Calculated properties

compound & space group & functional & remark & energy of mixing from CuNbO3 and CuTaO3 in the C2/m structure [meV/atom] \\
\hline
ordered CuTa0.5Nb0.5O3 & C2/m & PBEsol+U & doubtful: it includes the strain energy of another functional's geometry & 2.572 \\